Computed values

Q: What does HSE06 give for Ge_Si substitutional impurity at the NiSi$_{2}$(110)∥Si(110) interface (1.59×10¹⁴ per cm²) (remark: an idealized interface; the same calculation in r2SCAN failed its lab check)?
A: The Schottky barrier height for electrons is 0.46 eV and the p-type Schottky barrier height is 0.69 eV.

Q: What does r2SCAN give for crystalline MoTiN2 on amorphous HfO2 with 4.5 O/nm² between them (remark: a learned potential made the glass)?
A: The electrode work function (WF) after interface cleavage is 6.145 eV.

Task: estimate the r2SCAN+rVV10 result for In(101) on NbN(110) (rock salt structure).
Answer: metal–substrate distance 2.26 Å

Q: What does r2SCAN+rVV10 give for the LaVO$_{4}$(010)/CdGeAs$_{2}$(110) interface?
A: The work of separation is 0.74 J/m2, the shortest interatomic distance across the interface is 1.90 Å and the interface dipole is -0.98 eV.